First-principles data

YAg4In (space group F-43m), neutral Ag-on-Y antisite, 24-atom cell, from the pure elements
functional: MACE-MPA-0 (machine-learned potential)
formation energy: 1.91 eV

ordered Mo0.5W0.5Te2 (space group P-1, no. 2), neutral Te vacancy (V_Te) (site 1 of 4), 24-atom cell, chemical potentials of the pure elements
functional: optB88-vdW
remark: doubtful: it includes the strain energy of another functional's geometry
formation energy: 2.83 eV